Simulation summary

## alpha-alumina (R-3c), chlorine–chlorine complex (Cl_O–Cl_O)
DFT (r2SCAN) results
ΔE relative to the closest pair (lowest found, q = +2, d = 3.79 Å): 1.26 eV
ΔE relative to the closest pair (lowest found, q = +2, d = 3.96 Å): 0.25 eV
ΔE relative to the closest pair (lowest found, q = +2, d = 4.34 Å): 0.54 eV